First-principles data

Calculations on rock-salt PbTe (space group Fm-3m) with PW91 yield a calculated electronic band gap of 0.8 eV. Measurements on PbTe (Fm-3m) find a band gap of 0.31 eV (cubic, 298 K).
Calculations on B6P5As (space group Cm) with GFN1-xTB (tight binding) yield a GH of 133.8 GPa, a Young's modulus E in the Hill approximation of 314.3 GPa, a Poisson's ratio νH in the Hill approximation of 0.174, a HV (empirical estimate) of 20.21 GPa, a longitudinal wave speed cL in a polycrystal of 10.05 km s⁻¹ and a polycrystalline transverse sound velocity of 6.315 km s⁻¹.
With PBEsol, we obtain for CdZn3Te4 (space group P3m1) an electron effective mass m* of 0.07 m_e.
With MACE-MPA-0 (machine-learned potential), we obtain for a 2D sheet of HfNbSeSTe2 a mean 2D Young's modulus of 47.97 N/m.
With HSE06, we obtain for K2LiLuCl6 (space group R-3m) a calculated electronic band gap of 6.4 eV.
With r2SCAN, we obtain for NaLaFeTaO6 (space group F-43m) a maximum site-projected spin moment of 4.141 μB.
With PBE, we obtain for Ga3AlAs4 (space group Amm2) (at 8 GPa) (remark: without LO-TO splitting) a highest-frequency Γ mode without LO–TO splitting of 394 cm-1.
Calculations on Cd3Zn3Se2Te4 (space group P3m1) (+3% uniaxial strain along [1-100], other dimensions held) with SevenNet-0 (machine-learned potential) yield a strain energy Es of 4.947 meV/atom and an axial stress under uniaxial loading (tensile positive) of 1.655 GPa.